Compound, Space group, Theory, Result
FeCu₄Zn₅, P4/mmm, r2SCAN, μ_Fe 2.82 μ_B
CrNi₉Sb₂, P4/mmm, r2SCAN, D(EF) with spin-orbit interaction 0.73 per eV per atom